Formula & Symmetry & Method & Interband part of Im ε(ω) at a photon energy of 0.5 eV & Interband part of Im ε(ω) at a photon energy of 0.75 eV & Interband part of Im ε(ω) at a photon energy of 1 eV & Interband part of Im ε(ω) at a photon energy of 1.25 eV & Interband part of Im ε(ω) at a photon energy of 1.5 eV & Interband part of Im ε(ω) at a photon energy of 2 eV \\
\hline
Y3Ni4Al2 & C2/m & DFT (r2SCAN) & 88 & 50 & 30 & 22 & 20 & 17 \\